Compound	Case	Method	Remark	Share of the named motion in the band [%]
α-cristobalite SiO2(101) with 4.9 single silanols per nm²	band of the Hf-O stretch of OH bonded to Hf (mixed with the Ti-O stretch of O bonded to C, Hf and Ti; Hf-O stretch of O bonded to Hf and Ti; 2 modes per cell) at the reacting site after the step Hf-O-H* + Ti(OMe)4 → Hf-O-Ti(OMe)3* + MeOH (earlier: HfCl4 binds at O-H and loses Cl as HCl, then H2O replaces the grafted group's Cl with OH, releasing HCl (three times)), 1.6 nm² cell	r²SCAN+rVV10	the product may have lower forms; less sure, as it couples to atoms that were held	36
a-InGaZnO4 surface at a coverage of 6.9 OH/nm²	band of the bend of OH bonded to Ga and W (mixed with the W-F stretch of F bonded to W; the lower in wavenumber of 2 such; one mode per cell) at the reacting site before the step O-H* + O-WF5* → (O)2WF4* + HF (earlier: WF6 binds at O-H and loses F as HF), 1.2 nm² supercell	r²SCAN+rVV10	one small patch, and a learned potential made the glass	69
hydroxylated m-HfO2(-111) with 2.3 terminal and 2.3 bridging OH groups per nm²	band of the bend of OH bonded to two Hf (mixed with the bend of SiH bonded to Hf and two O; the 2nd highest in wavenumber of 4 such; one mode per cell) at the reacting site after the step O-H* + SiH3(NSi2H6) → O-SiH3* + disilazane, 1.3 nm² supercell	r²SCAN+rVV10	the product may have lower forms	60
adsorbate-free Mo(110)	band of the antisymmetric stretch of H bonded to Mo and Si (mixed with the symmetric stretch of H bonded to Mo and Si; one mode per cell) at the reacting site after the step SiH3* → SiH2* + H* (earlier: SiH4 dissociates at its bond to H), 1.1 nm² supercell	r²SCAN+rVV10	the product may have lower forms	61
β-Si3N4(0001) surface terminated with 6.0 NH2 and 6.0 NH per nm²	band of the rock of NH2 bonded to Si (the 2nd highest in wavenumber of 3 such; one mode per cell) at the reacting site after the step N-H* + Hf(NMe2)4 → N-Hf(NMe2)3* + HNMe2, 1.5 nm² supercell	r²SCAN+rVV10	the product may have lower forms	65
AlN(10-10) fully covered with Al–NH2 and N–H groups (one adsorbate per top-layer Al or N)	band of the torsion of CH3 bonded to N (mixed with the skeletal bend at Hf bonded to five N; rock of CH3 bonded to N; one mode per cell) at the reacting site after the step N-H* + Hf(NMe2)4 → N-Hf(NMe2)3* + HNMe2, 0.9 nm² supercell	r²SCAN+rVV10	noisy force constants; the product may have lower forms; less sure, as it couples to atoms that were held	42
Ru(0001), with a quarter layer of O in hcp hollows (2×2)	band of the skeletal bend at C bonded to three C and Pt (mixed with the skeletal bend at CH bonded to two C and Pt; the higher in wavenumber of 2 such; one mode per cell) at the reacting site after the step Pt(MeCp)Me3 → Pt(MeCp)Me2* + Me*, 1.0 nm² supercell	r²SCAN+rVV10	the product may have lower forms	61
bare MgO(100)	band of the rock of CH3 bonded to Mg and Si (mixed with the rock of CH3 bonded to Si; the lower in wavenumber of 2 such; 2 modes per cell) at the reacting site after the step SiMe3(NMe2) → SiMe3* + NMe2*, 1.4 nm² cell	r²SCAN+rVV10	the product may have lower forms	49
adsorbate-free Ir(111)	band of the skeletal bend at C bonded to three C and Ru (the higher in wavenumber of 2 such; 2 modes per cell) at the reacting site after the step Ru(EtCp)2 → C14H17Ru* + H* (Ru(EtCp)2 dissociates at a C-H bond of an ethyl's CH3), 1.0 nm² supercell	r²SCAN+rVV10	the product may have lower forms	53